Relaxed structures from a DFT study of interstitial O near the interface of amorphous HfO2 on amorphous In3GaZn2O8

They can include metastable forms and reference structures, such as a clean host or a free molecule. Learned potentials proposed many of the starting structures, and made any amorphous part.

A periodic cell (Ga10Hf40In30O161Zn20), relaxed in r2SCAN:
261
Lattice="11 0 0 0 11 0 0 0 26.6804" pbc="T T T"
In 1.845 9.205 0.184
O 4.365 5.715 0.343
O 5.015 10.975 0.469
Ga 0.782 4.079 0.761
O 3.588 8.269 0.762
O 10.416 5.363 0.869
In 9.589 1.758 0.951
Zn 5.275 1.769 1.052
O 0.486 7.721 1.107
O 7 5.337 1.474
Zn 6.941 7.461 1.491
O 7.152 9.644 1.519
O 8.894 7.398 1.638
In 9.936 9.292 1.812
O 0.925 10.156 1.836
In 1.942 0.947 1.933
O 0.545 2.577 1.925
O 1.894 5.06 1.989
In 4.955 9.555 2.035
In 3.704 6.524 2.099
O 3.526 2.216 2.33
Zn 5.782 4.13 2.302
O 9.356 0.216 2.429
In 8.881 5.304 2.387
Ga 0.793 6.5 2.498
O 6.122 2.299 2.734
O 9.081 3.203 2.706
O 5.437 7.607 2.886
O 3.275 10.503 2.981
Zn 7.542 10.792 3.022
Zn 2.914 3.789 3.26
O 2.235 7.321 3.343
O 4.515 5 3.472
O 10.504 5.944 3.667
Zn 4.461 1.1 3.753
Zn 7.66 2.493 3.846
In 1.825 9.276 3.808
O 5.795 10.63 3.822
O 10.745 8.967 3.878
In 10.903 3.215 3.977
O 0.603 1.173 4.283
O 7.873 5.819 4.342
O 8.247 9.245 4.288
In 9.321 7.486 4.636
In 9.948 10.828 4.611
In 5.621 6.395 4.717
O 8.166 0.892 4.799
O 1.782 3.8 4.824
O 3.511 1.342 5.407
In 6.601 9.596 5.546
O 7.069 3.125 5.644
O 9.78 3.752 5.644
Ga 8.088 4.7 5.873
O 3.782 6.769 5.889
O 1.939 9.17 5.907
O 6.601 7.627 6.085
In 1.537 1.292 6.181
In 2.545 5.112 6.255
O 6.175 5.227 6.483
O 4.709 9.683 6.539
O 10.708 0.016 6.585
O 9.905 7.946 6.566
Ga 3.402 8.37 6.702
Ga 4.234 0.437 6.838
In 7.712 1.43 6.803
Zn 5.512 3.47 6.898
Zn 0.35 9.153 7.022
O 7.576 10.404 7.201
O 5.623 1.523 7.318
O 3.784 4.035 7.496
O 8.736 5.332 7.507
O 1.01 5.539 7.526
In 10.53 4.014 7.683
Zn 6.172 6.712 7.75
O 2.705 0.432 7.847
O 0.827 2.329 7.897
Ga 9.087 7.093 7.934
O 9.05 2.309 8.095
O 3.019 8.096 8.529
In 10.341 0.573 8.594
O 7.559 7.719 8.781
O 0.583 9.732 8.912
O 6.222 3.524 8.983
Zn 1.393 6.698 9.049
In 7.097 9.873 9.146
O 10.362 7.03 9.267
Zn 5.546 1.553 9.398
Zn 2.073 2.061 9.364
In 4.354 4.44 9.519
O 5.382 6.36 9.52
In 2.689 10.017 9.455
O 4.957 10.629 9.597
O 7.332 1.017 9.783
In 8.098 3.375 9.776
O 10.083 4.255 9.812
O 9.153 10.049 9.787
O 3.94 2.427 9.886
O 2.742 5.673 10.19
Ga 10.545 8.779 10.299
O 10.496 1.266 10.526
In 3.864 7.379 10.588
O 2.274 0.554 10.755
Ga 9.815 5.933 10.787
O 1.208 7.82 10.803
In 7.029 7.074 10.88
O 6.485 9.062 11.049
O 8.003 5.261 11.117
O 1.669 3.062 11.162
In 8.664 0.584 11.347
O 9.138 7.672 11.343
O 3.498 9.186 11.448
Ga 5.105 10.207 11.551
In 10.652 3.079 11.675
O 8.529 2.712 11.78
Zn 0.783 0.381 11.909
In 3.546 1.969 11.948
O 4.064 4.092 12.068
In 2.071 4.891 12.074
O 10.822 9.696 12.108
O 10.877 5.267 12.179
O 5.413 0.947 12.257
O 5.28 6.797 12.34
In 1.348 8.32 12.815
Zn 8.103 4.268 12.905
O 7.999 10.623 13.017
In 9.116 8.769 13.133
O 10.767 1.484 13.175
Ga 5.012 5.162 13.184
O 2.569 0.983 13.547
O 2.27 6.482 13.452
O 5.152 9.856 13.606
O 6.428 4.173 13.749
O 1.209 3.88 13.909
O 10.671 7.546 13.943
Zn 5.799 8.028 13.874
O 7.65 7.647 14.012
Hf 6.339 0.41 14.202
O 9.275 4.621 14.397
Hf 0.08 5.633 14.398
Zn 3.365 10.378 14.357
Hf 1.178 2.035 14.704
O 2.257 8.773 14.693
Zn 9.79 0.708 14.765
O 4.353 5.335 14.937
O 5.214 1.957 15.06
O 8.06 0.436 15.386
Hf 3.124 6.966 15.383
O 0.485 10.936 15.39
Zn 8.304 6.726 15.528
O 4.896 7.984 15.623
O 10.437 2.423 15.699
Hf 5.838 3.922 15.722
O 1.533 5.823 15.954
O 5.81 10.761 16.135
O 2.471 2.419 16.214
O 7.505 2.823 16.342
O 10.029 5.983 16.26
O 3.099 10.765 16.295
Hf 9.269 3.903 16.417
O 6.982 5.456 16.361
Hf 1.371 9.741 16.685
Hf 4.345 1.249 16.825
O 7.649 7.958 17.02
Hf 5.807 8.934 17.164
Hf 7.797 0.948 17.316
O 4.696 3.431 17.312
O 2.507 7.849 17.303
O 10.805 8.31 17.386
O 0.119 4.117 17.617
Hf 0.638 6.439 17.703
O 9.489 10.703 17.651
Hf 2.002 3.341 17.91
O 8.625 4.657 18.213
O 5.946 1.293 18.29
O 9.224 2.083 18.273
Hf 7.085 6.033 18.33
Hf 9.034 8.828 18.325
O 5.301 7.39 18.395
O 4.498 9.899 18.512
O 7.222 10.045 18.491
O 1.296 10.678 18.481
O 3.366 1.916 18.665
O 2.192 5.178 18.755
O 0.894 2.139 19.121
Hf 10.483 0.57 19.239
O 5.979 4.841 19.337
Hf 5.245 3.022 19.425
Hf 10.041 3.681 19.444
Hf 3.603 8.153 19.355
O 10.678 5.873 19.522
O 8.351 7.201 19.477
O 1.481 7.715 19.737
O 10.009 9.497 19.998
Hf 5.905 10.704 20.02
Hf 2.508 0.685 20.079
O 6.832 2.46 20.488
O 4.525 1.046 20.712
O 9.829 1.942 20.717
O 8.716 4.516 20.741
Hf 1.529 5.779 20.663
O 3.628 6.607 20.677
O 2.724 9.71 20.725
O 5.095 9.046 20.903
O 0.647 0.188 21.01
O 0.488 3.991 21.048
O 4.298 3.705 21.136
Hf 9.296 6.362 21.148
Hf 0.71 9.079 21.195
O 7.338 10.669 21.37
O 2.306 1.933 21.712
O 0.108 6.981 21.892
Hf 7.487 3.492 21.99
Hf 0.322 2.144 22.091
O 8.03 7.632 22.082
Hf 4.415 5.503 22.219
O 6.426 5.219 22.375
Hf 4.156 2.166 22.642
O 2.273 5.63 22.552
Hf 3.917 9.128 22.578
Hf 8.232 9.546 22.654
O 1.979 8.552 22.817
O 10.247 9.403 22.8
O 4.174 0.029 23.104
O 8.867 5.394 23.099
O 6.194 2.355 23.241
O 8.913 2.624 23.261
O 4.84 7.38 23.285
O 4.058 4.066 23.627
O 0.621 0.67 23.743
O 0.449 3.25 23.819
Hf 7.265 6.614 23.805
Hf 1.371 6.861 23.84
O 8.651 10.94 24.236
O 7.323 8.676 24.262
Hf 9.737 4.196 24.542
O 3.262 1.888 24.574
Hf 7.543 1.699 24.66
Hf 10.517 10.251 24.71
O 6.15 0.175 24.903
O 10.94 5.903 24.905
O 3.732 9.181 24.882
O 5.77 5.77 24.991
O 2.824 6.302 25.072
Hf 4.131 0.124 25.236
O 0.586 8.491 25.247
Hf 1.183 1.895 25.289
O 8.043 3.514 25.471
O 8.398 6.278 25.512
Hf 3.877 4.272 25.61
Hf 4.528 7.365 25.601
Hf 7.283 9.912 26.119
O 10.846 0.56 26.219
O 10.59 3.09 26.198
O 2.151 3.528 26.303
Zn 6.828 4.746 26.313
O 9.294 9.17 26.292
O 2.382 0.317 26.431
O 5.338 3.185 26.44
Hf 10.037 7.082 26.36
O 6.143 8.2 26.502
O 7.913 0.967 26.61

A periodic cell (Ga10Hf40In30O161Zn20), relaxed in r2SCAN:
261
Lattice="11 0 0 0 11 0 0 0 26.6804" pbc="T T T"
In 1.755 9.236 0.233
O 4.38 5.734 0.311
O 5.078 10.981 0.502
Ga 0.841 4.065 0.73
O 3.506 8.256 0.716
O 10.515 5.378 0.91
In 9.63 1.821 0.951
Zn 5.074 1.838 1.069
O 0.453 7.753 1.09
O 7.015 5.32 1.445
Zn 6.943 7.439 1.497
O 7.43 9.646 1.478
O 8.9 7.338 1.57
In 9.649 9.379 1.797
O 0.726 10.197 1.85
In 1.879 0.942 1.949
O 0.579 2.601 1.908
O 1.973 5.027 1.952
In 4.874 9.495 1.964
In 3.679 6.496 2.075
Zn 7.237 0.388 2.315
O 3.563 2.149 2.397
Zn 5.911 4.079 2.367
In 8.889 5.274 2.357
Ga 0.774 6.431 2.366
O 9.249 0.383 2.486
O 6.428 2.245 2.494
O 9.131 3.202 2.758
O 5.387 7.598 2.802
O 3.138 10.413 2.918
Zn 2.997 3.779 3.284
O 2.147 7.319 3.27
O 4.595 4.972 3.423
O 5.764 10.716 3.55
O 10.586 5.847 3.646
In 1.587 9.236 3.698
Zn 4.223 0.872 3.825
O 10.416 9.071 3.875
Zn 7.742 2.44 3.958
In 10.969 3.369 3.989
O 0.65 1.273 4.265
O 7.942 5.729 4.284
O 7.752 8.524 4.269
In 9.935 0.069 4.532
In 5.626 6.46 4.671
In 9.444 7.32 4.681
O 1.845 3.902 4.8
O 8.014 0.715 4.942
O 6.946 7.95 5.434
In 6.583 10.029 5.355
O 3.471 1.359 5.479
O 9.773 3.697 5.648
O 7.037 3.106 5.652
O 3.764 6.873 5.713
O 1.85 9.268 5.766
Ga 8.053 4.676 5.854
In 1.506 1.228 6.221
In 2.55 5.224 6.25
O 6.238 5.432 6.375
O 4.698 9.735 6.364
O 10.655 0.051 6.532
O 9.896 7.968 6.572
Ga 3.343 8.456 6.553
Ga 4.206 0.437 6.911
Zn 5.455 3.574 6.884
In 7.622 1.468 6.952
Zn 0.338 9.195 6.994
O 7.463 10.395 7.211
O 5.547 1.577 7.401
O 3.762 4.19 7.527
O 8.763 5.347 7.455
O 0.953 5.564 7.473
In 10.528 4.002 7.682
O 2.68 0.344 7.902
O 0.822 2.297 7.923
Ga 9.108 7.084 7.942
O 9.056 2.346 8.099
Zn 6.357 6.055 8.168
O 2.832 8.102 8.297
In 10.294 0.588 8.568
O 7.498 7.575 8.747
O 6.306 4.076 8.814
O 0.484 9.773 8.876
Zn 1.435 6.74 8.981
In 7.001 9.699 9.09
O 10.378 7.038 9.287
Zn 5.399 1.328 9.42
Zn 2.109 1.963 9.352
In 2.622 9.827 9.518
In 4.289 4.468 9.568
O 4.942 10.397 9.588
O 7.264 1.206 9.713
O 9.034 10.036 9.731
In 7.988 3.364 9.774
O 10.016 4.256 9.807
O 5.251 6.433 9.815
O 3.967 2.447 9.893
O 2.622 5.657 10.23
Ga 10.491 8.806 10.264
O 10.412 1.214 10.521
O 2.291 0.473 10.743
O 1.307 8.011 10.719
Ga 9.777 5.921 10.786
In 6.984 7.077 10.997
In 3.733 7.216 11.076
O 1.633 2.979 11.189
O 7.979 5.27 11.172
O 6.62 9.108 11.16
In 8.513 0.567 11.256
O 9.139 7.672 11.34
In 10.587 3.044 11.597
O 3.52 9.17 11.594
Ga 5.127 10.143 11.565
Zn 0.745 0.394 11.85
O 8.476 2.698 11.781
In 3.543 1.933 11.934
O 4.04 4.09 12.085
In 2.011 4.807 12.109
O 10.788 9.703 12.081
O 5.417 0.902 12.232
O 10.849 5.254 12.184
O 5.364 6.783 12.53
In 1.333 8.36 12.792
Zn 8.041 4.23 12.909
O 8.053 10.701 13.047
In 9.117 8.803 13.111
O 10.804 1.518 13.157
O 2.562 6.6 13.202
Ga 4.968 5.12 13.256
O 2.597 1.006 13.573
O 5.193 9.863 13.671
O 6.384 4.116 13.794
O 10.699 7.522 13.886
O 1.215 3.939 13.961
Zn 5.854 8.056 13.98
O 7.705 7.7 14.068
Hf 6.35 0.429 14.217
Zn 3.37 10.38 14.336
O 9.191 4.61 14.416
Hf 10.97 5.606 14.386
Zn 9.769 0.727 14.681
Hf 1.172 2.043 14.693
O 2.232 8.783 14.681
O 4.306 5.307 14.998
O 5.196 1.943 15.09
Hf 3.132 6.999 15.347
O 8.069 0.451 15.401
O 0.473 10.952 15.38
Zn 8.282 6.719 15.564
O 10.421 2.433 15.669
O 4.892 7.986 15.673
Hf 5.81 3.91 15.767
O 1.484 5.924 15.842
O 2.456 2.39 16.226
O 5.844 10.77 16.173
O 9.997 5.967 16.263
O 3.108 10.734 16.289
O 7.477 2.82 16.379
Hf 9.25 3.877 16.431
O 6.942 5.463 16.383
Hf 1.358 9.748 16.664
Hf 4.337 1.216 16.844
O 7.644 7.957 17.044
Hf 5.815 8.946 17.198
Hf 7.791 0.934 17.323
O 4.649 3.423 17.345
O 2.51 7.839 17.293
O 10.805 8.303 17.373
O 0.142 4.123 17.591
Hf 0.65 6.433 17.665
O 9.485 10.697 17.658
Hf 2.026 3.329 17.913
O 8.626 4.66 18.218
O 5.943 1.286 18.309
O 9.241 2.091 18.251
Hf 7.076 6.033 18.349
Hf 9.044 8.82 18.33
O 5.309 7.397 18.424
O 4.495 9.912 18.523
O 7.23 10.041 18.519
O 1.293 10.68 18.471
O 3.363 1.888 18.674
O 2.194 5.196 18.719
O 0.895 2.146 19.122
Hf 10.489 0.572 19.229
O 5.982 4.826 19.35
Hf 3.596 8.155 19.348
Hf 5.241 3.007 19.435
Hf 10.057 3.686 19.43
O 10.683 5.878 19.504
O 8.351 7.2 19.487
O 1.482 7.723 19.733
O 10.016 9.493 19.995
Hf 5.913 10.711 20.037
Hf 2.507 0.673 20.084
O 6.831 2.438 20.497
Hf 1.535 5.785 20.642
O 4.524 1.045 20.722
O 9.828 1.949 20.709
O 8.724 4.506 20.732
O 3.628 6.598 20.655
O 2.727 9.706 20.725
O 5.103 9.051 20.909
O 0.644 0.187 21.003
O 0.497 3.998 21.034
O 4.284 3.695 21.128
Hf 9.306 6.353 21.134
Hf 0.709 9.077 21.189
O 7.347 10.671 21.387
O 2.307 1.927 21.711
O 0.112 6.982 21.883
Hf 7.503 3.474 21.986
Hf 0.325 2.149 22.077
O 8.04 7.618 22.087
Hf 4.413 5.496 22.2
O 6.428 5.198 22.373
O 2.276 5.633 22.534
Hf 4.161 2.152 22.64
Hf 3.92 9.128 22.577
Hf 8.215 9.531 22.664
O 1.976 8.559 22.813
O 10.23 9.403 22.791
O 4.201 0.028 23.105
O 8.879 5.372 23.078
O 6.201 2.355 23.25
O 8.909 2.612 23.278
O 4.82 7.363 23.266
O 4.058 4.058 23.615
O 0.619 0.669 23.716
O 0.447 3.251 23.808
Hf 7.281 6.582 23.791
Hf 1.373 6.862 23.827
O 7.284 8.643 24.267
O 8.628 10.918 24.25
Hf 9.735 4.207 24.542
O 3.237 1.844 24.55
Hf 7.539 1.704 24.678
Hf 10.52 10.248 24.687
O 6.147 0.186 24.918
O 10.955 5.9 24.905
O 3.762 9.191 24.851
O 5.783 5.786 24.985
O 2.827 6.303 25.054
Hf 4.141 0.114 25.243
O 0.598 8.501 25.223
Hf 1.187 1.892 25.256
O 8.055 3.507 25.495
O 8.425 6.244 25.488
Hf 3.881 4.303 25.587
Hf 4.524 7.376 25.579
Hf 7.293 9.885 26.08
O 10.856 0.57 26.191
O 10.609 3.115 26.191
O 9.304 9.145 26.216
O 2.183 3.504 26.27
Zn 6.801 4.721 26.307
Hf 10.047 7.108 26.348
O 5.313 3.156 26.381
O 2.402 0.309 26.484
O 7.944 0.953 26.637
O 6.07 8.27 26.574

A periodic cell (Ga10Hf40In30O161Zn20), relaxed in r2SCAN:
261
Lattice="11 0 0 0 11 0 0 0 26.6804" pbc="T T T"
In 1.811 9.223 0.249
O 4.317 5.709 0.349
O 5.119 10.918 0.411
O 3.57 8.271 0.741
Zn 6.069 1.579 0.783
Ga 0.772 4.122 0.781
O 10.364 5.357 0.828
In 9.622 1.778 0.974
O 0.436 7.74 1.146
O 6.953 5.286 1.457
Zn 6.901 7.377 1.471
O 7.183 9.667 1.517
O 8.847 7.384 1.606
O 0.527 2.603 1.92
In 9.88 9.273 1.867
O 0.899 10.205 1.874
In 1.958 0.99 1.961
Zn 5.51 3.991 1.968
In 4.969 9.549 2.012
O 1.823 5.105 2.051
In 3.667 6.534 2.106
O 9.34 0.231 2.419
In 8.845 5.272 2.356
O 3.447 2.306 2.453
O 6.132 2.201 2.639
Ga 0.753 6.567 2.585
O 9.065 3.175 2.702
O 5.424 7.614 2.852
O 3.297 10.513 2.934
Zn 7.534 10.84 3.029
O 2.231 7.382 3.347
Zn 2.868 3.859 3.364
O 4.524 4.981 3.386
Zn 4.508 1.149 3.64
O 10.428 5.989 3.682
Zn 7.583 2.538 3.83
In 1.812 9.336 3.825
O 5.794 10.627 3.818
O 10.732 8.956 3.901
In 10.886 3.201 3.978
O 7.845 5.658 4.239
O 8.272 9.324 4.226
O 0.626 1.171 4.268
In 5.657 6.362 4.645
In 9.955 10.842 4.617
In 9.156 7.475 4.688
O 8.164 0.929 4.785
O 1.743 3.775 4.928
O 3.556 1.301 5.349
In 6.61 9.537 5.525
O 9.772 3.71 5.646
O 7.035 3.097 5.661
Ga 8.102 4.661 5.815
O 3.806 6.76 5.825
O 6.986 7.549 5.786
O 1.98 9.18 5.911
In 1.579 1.351 6.166
In 2.558 5.134 6.304
O 6.17 5.254 6.383
O 4.749 9.626 6.53
O 10.741 0.035 6.569
O 9.911 7.99 6.559
Ga 3.423 8.327 6.7
Ga 4.26 0.396 6.778
In 7.689 1.399 6.815
Zn 5.501 3.48 6.896
Zn 0.378 9.165 7
O 7.532 10.372 7.198
O 5.602 1.536 7.358
O 8.716 5.372 7.432
O 3.802 4.056 7.538
O 0.977 5.527 7.521
In 10.502 3.995 7.688
O 2.753 0.436 7.823
O 0.844 2.33 7.907
Ga 9.089 7.127 7.91
O 9.047 2.292 8.071
Zn 6.469 6.048 8.105
O 2.977 8.055 8.508
In 10.348 0.569 8.574
O 6.354 4.004 8.796
O 7.516 7.605 8.778
O 0.574 9.732 8.906
Zn 1.361 6.668 9.048
In 7.061 9.748 9.127
O 10.344 7.019 9.265
Zn 5.426 1.303 9.385
Zn 2.116 2.067 9.359
In 2.688 9.991 9.426
In 4.382 4.423 9.602
O 4.931 10.393 9.6
O 5.342 6.369 9.723
O 9.111 10.023 9.742
O 7.28 1.098 9.75
In 8.016 3.293 9.773
O 10.006 4.239 9.795
O 4.011 2.422 9.902
O 2.696 5.622 10.183
Ga 10.534 8.768 10.287
O 10.451 1.235 10.515
In 3.754 7.365 10.619
O 2.294 0.536 10.726
Ga 9.768 5.913 10.785
O 1.235 7.813 10.781
In 6.99 7.076 11.018
O 6.594 9.102 11.149
O 1.656 3.024 11.167
O 7.977 5.262 11.171
In 8.587 0.551 11.291
O 9.146 7.667 11.347
In 10.619 3.059 11.633
O 3.464 9.155 11.551
Ga 5.101 10.129 11.589
O 8.498 2.685 11.785
Zn 0.773 0.383 11.86
In 3.557 1.945 11.947
O 4.061 4.087 12.075
In 2.048 4.857 12.078
O 10.839 9.684 12.076
O 5.413 0.892 12.249
O 10.859 5.242 12.165
O 5.254 6.821 12.443
In 1.375 8.33 12.801
Zn 8.092 4.244 12.916
In 9.136 8.778 13.126
O 8.068 10.667 13.056
O 10.796 1.491 13.158
Ga 4.992 5.159 13.211
O 2.264 6.474 13.445
O 2.588 0.981 13.556
O 5.176 9.846 13.655
O 6.412 4.164 13.767
O 1.219 3.888 13.926
O 10.689 7.552 13.931
Zn 5.812 8.019 13.949
O 7.672 7.66 14.022
Hf 6.35 0.411 14.215
O 9.269 4.626 14.401
Hf 0.08 5.637 14.385
Zn 3.372 10.372 14.361
Zn 9.776 0.707 14.704
Hf 1.179 2.032 14.691
O 2.256 8.772 14.705
O 4.336 5.322 14.966
O 5.221 1.95 15.073
O 8.065 0.448 15.406
Hf 3.119 6.965 15.386
O 0.474 10.934 15.389
Zn 8.314 6.728 15.535
O 10.429 2.418 15.679
Hf 5.835 3.925 15.737
O 4.891 7.977 15.673
O 1.532 5.829 15.952
O 2.468 2.399 16.218
O 5.824 10.764 16.159
O 10.036 5.988 16.256
O 3.106 10.755 16.305
O 7.505 2.835 16.36
Hf 9.279 3.9 16.409
O 6.968 5.473 16.365
Hf 1.368 9.748 16.68
Hf 4.345 1.242 16.833
O 7.654 7.965 17.034
Hf 5.814 8.943 17.19
Hf 7.802 0.957 17.326
O 4.674 3.432 17.321
O 2.503 7.843 17.319
O 10.806 8.315 17.394
O 0.133 4.117 17.608
Hf 0.643 6.444 17.695
O 9.491 10.708 17.667
Hf 2.02 3.343 17.904
O 8.638 4.669 18.205
O 5.948 1.3 18.302
O 9.242 2.094 18.265
Hf 7.093 6.037 18.332
Hf 9.041 8.834 18.337
O 5.31 7.404 18.428
O 4.502 9.912 18.536
O 7.23 10.052 18.52
O 1.302 10.684 18.49
O 3.37 1.913 18.676
O 2.195 5.183 18.76
O 0.907 2.153 19.128
Hf 10.495 0.579 19.238
O 5.984 4.839 19.33
Hf 5.241 3.025 19.427
Hf 10.057 3.689 19.432
Hf 3.603 8.164 19.361
O 10.688 5.881 19.522
O 8.357 7.207 19.486
O 1.485 7.729 19.756
O 10.013 9.501 20.017
Hf 5.916 10.72 20.04
Hf 2.512 0.694 20.093
O 6.839 2.471 20.484
O 4.53 1.06 20.73
O 9.834 1.952 20.706
O 8.723 4.532 20.721
Hf 1.533 5.787 20.661
O 3.628 6.616 20.683
O 2.731 9.722 20.743
O 5.111 9.07 20.933
O 0.65 0.202 21.022
O 4.299 3.712 21.144
O 0.481 4 21.06
Hf 9.306 6.371 21.144
Hf 0.717 9.09 21.205
O 7.349 10.697 21.402
O 2.307 1.945 21.734
O 0.111 6.992 21.899
Hf 7.502 3.518 21.966
Hf 0.311 2.155 22.095
O 8.04 7.643 22.087
Hf 4.405 5.51 22.225
O 6.42 5.231 22.36
O 2.269 5.631 22.553
Hf 3.924 9.144 22.597
Hf 4.152 2.182 22.652
Hf 8.244 9.551 22.66
O 1.986 8.559 22.833
O 10.258 9.413 22.824
O 4.148 0.059 23.124
O 8.852 5.389 23.087
O 6.217 2.371 23.226
O 8.957 2.621 23.212
O 4.851 7.374 23.285
O 4.073 4.072 23.643
O 0.632 0.684 23.768
O 0.47 3.265 23.826
Hf 7.24 6.619 23.784
Hf 1.368 6.867 23.84
O 7.294 8.688 24.252
O 8.663 10.935 24.266
Hf 9.757 4.207 24.528
Hf 7.58 1.699 24.576
O 3.303 1.936 24.635
Hf 10.536 10.251 24.732
O 6.168 0.216 24.878
O 10.921 5.926 24.895
O 3.78 9.186 24.863
O 5.757 5.762 24.997
O 2.819 6.293 25.061
Hf 4.134 0.131 25.253
Hf 1.185 1.917 25.309
O 0.595 8.502 25.278
O 8.03 3.515 25.402
O 8.375 6.298 25.494
Hf 3.898 4.236 25.637
Hf 4.503 7.353 25.597
Hf 7.245 9.874 26.099
O 10.837 0.578 26.236
O 10.583 3.099 26.187
O 2.138 3.564 26.324
Zn 6.912 4.813 26.28
O 9.274 9.184 26.29
O 2.393 0.312 26.447
Hf 10.015 7.096 26.371
O 6.14 8.181 26.505
O 7.841 1.063 26.645
O 5.343 3.226 26.635
